DFT results

When Nb on Hf's site next to Si on Hf's site in monoclinic HfO2 (P21/c) (charge 0, spin 1/2, about C1 symmetry, nucleus: Nb with 7 O at 2.01 to 2.27 Å, part of the defect and with the most spin) is calculated with PBEsol on HSE06 geometries (remark: not checked against measurements; the sign means little, as η is near 1), the ⁹³Nb NQCC is -64.8 MHz.
When a substitutional Nb impurity at the Zr site paired with a substitutional Sc impurity at the Zr site in baddeleyite (O2Zr) (charge -1, spin 1/2, about C1 symmetry, nucleus: Nb with 7 O at 1.96 to 2.31 Å, part of the defect and with the most spin) is calculated with PBEsol on HSE06 geometries (remark: not checked against measurements), the ⁹³Nb NQCC is 102 MHz.
We ran PBEsol on HSE06 geometries on substitutional Nb in α-Ge (at the measured lattice, charge -1, spin 1, about Td symmetry, nucleus: Nb with 4 Ge at 2.53 Å, part of the defect and with the most spin) (remark: not checked against measurements) and found that its ⁹³Nb NQCC is 0.00 MHz.